First-principles data

crystal	space group	system	theory	remark	result
TiRh₂Zn	P4/mmm, tetragonal	-	r²SCAN+rVV10	-	electronic DOS in a window of about ±0.2 eV centered on the Fermi energy 0.266 states/eV per atom; Fermi-surface average of vF 2.831 10⁵ m/s
RhNi₃Al₄	Im3̄m, cubic	-	HSE06	-	electronic DOS in a window of about ±0.2 eV centered on the Fermi energy 0.385 states/eV per atom
Nb₇Au	P4/mmm, tetragonal	-	LAK	-	electronic DOS in a window of about ±0.2 eV centered on the Fermi energy 0.784 states/eV per atom
ScPd₅Si	P4/mmm, tetragonal	-	PBEsol	-	electronic DOS in a window of about ±0.2 eV centered on the Fermi energy 0.180 states/eV per atom; Voigt–Reuss–Hill shear modulus 74.36 GPa; E_VRH 195.8 GPa; C11 254.4 GPa; C12 156.1 GPa; C13 125.7 GPa
Ti₅TaSb₂	P4̄m2, tetragonal	-	LDA	-	electronic DOS in a window of about ±0.2 eV centered on the Fermi energy 1.542 states/eV per atom
Sr₂CuZn	R3m, rhombohedral	uniaxial strain ∥ [112̄0]: +2.4%	PBEsol	-	electronic DOS in a window of about ±0.2 eV centered on the Fermi energy 0.670 states/eV per atom; Fermi-surface average of vF 4.926 10⁵ m/s; E_strained − E_unstrained 1.427 meV per atom; uniaxial tensile stress (negative in compression) 0.708 GPa
Hf₃VC₄	Pmmm, orthorhombic	at the lattice parameters of Hf₃TaC₄	r2SCAN	-	electronic DOS in a window of about ±0.2 eV centered on the Fermi energy 0.309 states/eV per atom
Sc₃Se₂S	Immm, orthorhombic	uniaxial strain ∥ [001]: +2%	HSE12s	-	electronic DOS in a window of about ±0.2 eV centered on the Fermi energy 0.426 states/eV per atom; E_strained − E_unstrained 2.354 meV per atom; uniaxial tensile stress (negative in compression) 1.927 GPa
MgZnGaAl2	I4mm	-	HSE06	-	electronic DOS in a window of about ±0.2 eV centered on the Fermi energy 0.201 states/eV per atom
ScCu₂Zn	Fm3̄m, cubic	at the lattice parameters of ScAu₂Zn	optB88-vdW	-	electronic DOS in a window of about ±0.2 eV centered on the Fermi energy 0.783 states/eV per atom; Fermi-surface average of vF 4.359 10⁵ m/s
TaW₃Mo₄	Pmmm, orthorhombic	ε_biax = +1.5% in the (100) plane	OFR2	-	electronic DOS in a window of about ±0.2 eV centered on the Fermi energy 0.540 states/eV per atom
Mg₂Sn₃	R3̄m, rhombohedral	at the lattice parameters of Mg₂In₃	HSE06	doubtful	electronic DOS in a window of about ±0.2 eV centered on the Fermi energy 0.379 states/eV per atom